Computed values

| crystal | system | functional | remark | shortest interfacial C–Ru bond, adsorbate C to surface Ru [angstrom] | largest C-C bond length inside the adsorbate [angstrom] | d_C–H of the adsorbed species [angstrom] |
|---|---|---|---|---|---|---|
| CH2C(C)CHC adsorbed on Ru(0001) precovered with 9.8 O per nm² | 1.02 nm² cell | rev-vdW-DF2 | the layer rearranges into a higher form than its reference, and a lower one may exist | 1.96 | 1.48 | 1.09 |